DFT results

| Formula | System | Theory | Remark | Free-surface minus interface segregation energy per solute atom (Rice-Wang, negative = embrittling), with the solute on the Al₃Sc fracture surface [eV] |
|---|---|---|---|---|
| P on Sc sites at the coincidence-matched interface of N-terminated wurtzite AlN(0001̄) with Al₃Sc(111) | 1 solute per 1.16 nm², 4:13 surface unit cell match, twist angle 13.9°, AlN strain 3.2% and 3.2% | PBEsol | the same calculation in r2SCAN missed its lab check; an idealized interface, with no sites tried inside the AlN; the conductor would break within itself first; the fracture surfaces are metastable | -0.96 |